First-principles data

the aqueous cleavage of the Ge-Si bond of GeH(SiH3)2-SiH3 (a cluster model of SiGe) by water (helped by NH3), 3 further explicit waters, etchant at 1 mol/L, direct path with no adduct by ωB97M-V/SMD//B3LYP-D4 (remark: this method missed its lab check; the change with temperature is unreliable; ωB97M-V's barriers for Ge and SiGe are far above those from measured etch rates) → Gibbs energy of activation at 80 °C taken as the largest increase from the reactants or any preceding minimum 188.7 kJ mol⁻¹, common logarithm of the transition-state theory (TST) rate per bond per second in 1 molar etchant at 80 °C -15.0
Rh in Fm-3m, #225, free-standing [110] nanowire (d = 1.67 nm), 43 atoms in one repeat length by r2SCAN → proportion of bulk bonds up to 3.23 Å long missing from the unrelaxed as-cut structure 14 %, fraction of undercoordinated atoms in the ideal bulk-cut structure 47 %
Ge4Se3S in P-1, Nb on Ge's site, an ordered alloy, on the 2i site with 1 S + 2 Se neighbours at a mean 2.53 Å by r²SCAN+rVV10 with HSE06 band edges (remark: less sure for a partly filled d or f shell; a charge may not be stable) → trap level Et − Ev (+2/+1) 0.09 eV, trap depth Ec − Et (+2/+1) 1.36 eV, trap level Et − Ev (0/−1) 1.12 eV, trap depth Ec − Et (0/−1) 0.33 eV, trap level Et − Ev (−1/−2) 1.36 eV, trap depth Ec − Et (−1/−2) 0.10 eV
gas-phase reaction NiCl2 + HBr → NiBrCl + HCl by ωB97X-D3(BJ) → length of the newly formed Ni–Br bond in the first product 2.20 Å, Mayer bond order of the new Ni-Br bond in the first product 1.19, Hirshfeld stockholder charge on the first product's nickel atom 0.38 e, H-Cl bond length in the second product (bond formed by the reaction) 1.28 Å, Mayer bond order (MBO) of the newly formed H–Cl bond in the second product 0.99